Simulation summary

The point defect Cl_Br (5-fold site) in orthorhombic Li2MnBr4 (space group Cmmm, No. 65) (1/16 substitution) was studied in r2SCAN meta-GGA, where its a-axis lattice constant equals 7.740 Å, its unit cell dimension b equals 11.04 Å, its length of lattice vector c equals 3.857 Å, its average distance from the impurity site to the 5 nearest atoms equals 2.631 Å and its per-atom volume change ΔV/V_0 equals -1.121 %. orthorhombic Au2Al (space group Cmc2_1, No. 36) was studied in r2SCAN meta-GGA, where its a-axis lattice constant equals 3.300 Å, its unit cell dimension b equals 17.68 Å, its length of lattice vector c equals 6.905 Å, its mass density equals 13.88 g/cc, its mean NN distance equals 2.627 Å and its minimum distance between any two atoms equals 2.610 Å. Within r2SCAN meta-GGA, the point defect S_O (site 1 of 3) in tetragonal K2SrTa2O7 (space group I4/mmm, No. 139) (1/14 substitution) is found to have an a-axis lattice constant of 3.979 Å, a length of lattice vector c of 22.90 Å, an average distance from the impurity site to the 2 nearest atoms of 2.491 Å and a per-atom volume change ΔV/V_0 of 4.743 %. Within r2SCAN meta-GGA, the point defect Ga_Hg in monoclinic Cu2HgSiSTe3 (space group Cm, No. 8) (1/4 substitution) is found to have an a-axis lattice constant of 8.511 Å, a unit cell dimension b of 8.486 Å, a length of lattice vector c of 7.012 Å, an average distance from the impurity site to the 4 nearest atoms of 2.729 Å and a per-atom volume change ΔV/V_0 of -0.429 %. rhombohedral CaB2NbO6 (space group R-3, No. 148) was studied in r2SCAN meta-GGA, where its a-axis lattice constant equals 4.876 Å and its length of lattice vector c equals 16.04 Å. Within r2SCAN meta-GGA, MgPd2Ga (space group Fm-3m) is found to have an a-axis lattice constant of 6.199 Å. The point defect Al_Ge (site 5 of 6) in triclinic Sn5Ge6Si5 (space group P1, No. 1) (1/12 substitution) was studied in r2SCAN meta-GGA, where its a-axis lattice constant equals 4.113 Å, its unit cell dimension b equals 7.234 Å, its length of lattice vector c equals 14.30 Å, its average distance from the impurity site to the 4 nearest atoms equals 2.527 Å and its per-atom volume change ΔV/V_0 equals 0.195 %. rhombohedral Mg2Zn3S4Te (space group R3m, No. 160) was studied in HSE06 hybrid DFT, where its a-axis lattice constant equals 3.990 Å, its length of lattice vector c equals 49.70 Å, its mass density equals 3.639 g/cc, its mean NN distance equals 2.406 Å and its minimum distance between any two atoms equals 2.346 Å. triclinic ScPd4Au5 (space group P-1, No. 2) was studied in r2SCAN meta-GGA, where its a-axis lattice constant equals 4.874 Å, its unit cell dimension b equals 5.717 Å, its length of lattice vector c equals 6.453 Å, its mass density equals 14.61 g/cc, its mean NN distance equals 2.796 Å and its minimum distance between any two atoms equals 2.773 Å. monoclinic Ba2Pt2In (space group C2/c, No. 15) was studied in r2SCAN meta-GGA, where its a-axis lattice constant equals 10.59 Å, its unit cell dimension b equals 6.316 Å, its length of lattice vector c equals 8.485 Å, its mass density equals 9.367 g/cc, its mean NN distance equals 2.990 Å and its cell angle beta (conventional cell) equals 102.9 deg. The point defect Ti_Zr in triclinic ZrTaO4 (space group P-1, No. 2) (1/6 substitution) was studied in r2SCAN meta-GGA, where its a-axis lattice constant equals 4.806 Å, its unit cell dimension b equals 5.760 Å, its length of lattice vector c equals 5.768 Å, its average distance from the impurity site to the 6 nearest atoms equals 2.107 Å and its per-atom volume change ΔV/V_0 equals -1.417 %. The point defect Sc_Cu in stannite-type Cu2CdSnSe4 (1/10 substitution) was studied in r2SCAN meta-GGA, where its a-axis lattice constant equals 5.892 Å, its length of lattice vector c equals 11.65 Å, its average distance from the impurity site to the 4 nearest atoms equals 2.586 Å and its per-atom volume change ΔV/V_0 equals 2.978 %. Within GGA-PBEsol, tetragonal Ti2MnFeRh2Al2 (space group P-4m2, No. 115) is found to have an a-axis lattice constant of 4.190 Å and a length of lattice vector c of 5.913 Å. Within r2SCAN meta-GGA, the point defect Ga_Pt in A15 V3Pt (1/8 substitution) is found to have an a-axis lattice constant of 4.778 Å, an average distance from the impurity site to the 12 nearest atoms of 2.639 Å and a per-atom volume change ΔV/V_0 of -0.323 %. monoclinic SrCaAuN (space group P2_1/m, No. 11) was studied in r2SCAN meta-GGA, where its a-axis lattice constant equals 3.697 Å, its unit cell dimension b equals 4.943 Å and its length of lattice vector c equals 9.669 Å. The point defect I_S (6-fold site) in trigonal Nb6SnS8 (space group P-3, No. 147) (1/16 substitution) was studied in GGA-PBEsol, where its a-axis lattice constant equals 9.592 Å, its length of lattice vector c equals 3.397 Å, its average distance from the impurity site to the 6 nearest atoms equals 2.759 Å and its per-atom volume change ΔV/V_0 equals 3.881 %.